DFT results

We ran DFT-HSE06 on Al2Te4O11 (P21/c) and found that its theoretical least direct gap is 4.17 eV, its density is 5.02 g/cm³ and its energy above competing phases is 0 meV/atom.
We ran DFT-HSE06 on thorium(IV) nitride (R-3m) and found that its theoretical least direct gap is 2.86 eV.
When In3AsSe2S (Cm) is calculated with r²SCAN+rVV10, the theoretical least direct gap is 0.86 eV.
When Sr2BN2Br (R-3m) is calculated with DFT-HSE06, the theoretical least direct gap is 4.02 eV, the density is 3.73 g/cm³ and the energy above competing phases is -52 meV/atom. Experimentally, Sr2BN2Br (trigonal) has a density of 3.77 g/cm³ (X-ray density).
When PtIn6Ge2O9 (Fm-3m) is calculated with DFT-HSE06, the theoretical least direct gap is 2.63 eV.
When RaCaF4 (Cmc21) is calculated with DFT-HSE06, the theoretical least direct gap is 8.29 eV.
We ran DFT-HSE06 on Er2(SO4)3 (Pbcn) (remark: 4f levels left out) and found that its theoretical least direct gap is 7.79 eV and its theoretical band gap with spin-orbit coupling is 7.78 eV.
When PbBi2Se4 (R-3m) is calculated with DFT-HSE06, the theoretical least direct gap is 0.90 eV. As measured, it has a band gap of 0.32 eV.